OH adsorbed on Ir(211) precovered with 12.8 F per nm² (1.09 nm² cell) was studied in rev-vdW-DF2 (remark: the layer rearranges into a higher form than its reference, and a lower one may exist), where its shortest O–Ir bond length between adsorbate and surface equals 2.03 Å and its adsorbate O–H bond length equals 1.03 Å.